formula; system; functional; calculated largest spacing between adjacent energy levels near the Fermi level [eV]; calculated energy gap between occupied and unoccupied states [eV]; total spin magnetic moment of the cell [Bohr magnetons]; maximum site-projected spin moment [Bohr magnetons]; observed
kyanite (Al₂SiO₅); Ru-on-Al substitution (RuAl) (site 1 of 4), 1-in-8 replacement; RS-DDH; 4.349; 4.349; 1; 0.722; undoped Al2SiO5 (kyanite, P-1): band gap = 9.4 eV (300 K, normal-incidence specular reflectance)